3C-SiC in F$\bar{4}$3m, Sb$_\text{Si}$ center, defect charge of +1
functional: r²SCAN + T-matrix
remark: not checked against measurements; the defect's scattering is probably a little low; a weak resonance can come from the cell's size
ν$_{res}$ for phonon scattering: 4.9 THz

C in Fd-3m, Pd on C's site, charge -1, 3 unpaired electrons
functional: HSE06 (partly with r²SCAN force constants) + T-matrix
remark: not checked against measurements; leaves out scattering by the defect's spin or reorientation; from a small supercell, whose images affect the defect strongly
ν$_{res}$ for phonon scattering: 5.7 THz